DFT results

| formula | symmetry | system | functional | computed smallest valence-to-conduction band gap at the same k-point [eV] | lab value |
|---|---|---|---|---|---|
| orthorhombic lead fluoride (010) surface | - | 9.6-Å-thick slab | HSE06@PBE | 5.572 | bulk PbF2 (cubic, Fm-3m): band gap = 5.0 eV |
| In2Al3Sb5 | R3m | - | HSE06+D3(BJ)-ATM | 1.038 | - |
| In2AlAs3 | I-4m2 | - | HSE06@PBE | 0.769 | - |
| HfZr2Se6 | R-3 | sheet, 3 layers | DFT (LDA) | 1.085 | - |